First-principles data

With r²SCAN+rVV10, we obtain for the reaction Ga-O-H* + Sn(NMe2)4 → Ga-O-Sn(NMe2)3* + HNMe2 (next cycle's ligand exchange; following O-H* + GaMe3 → O-GaMe2* + CH4 and then O-GaMe2* + H2O → O-GaMe(OH)* + CH4 and then O-GaMe(OH)* + H2O → O-Ga(OH)2* + CH4; the grafted Ga is bonded to one O and one OH of the surface) on α-cristobalite SiO2(101) with 4.9 single silanols per nm² (1.63 nm² cell) (remark: the starting surface has a lower form) a d_Sn–O (newly formed bond, final state) of 1.96 angstrom.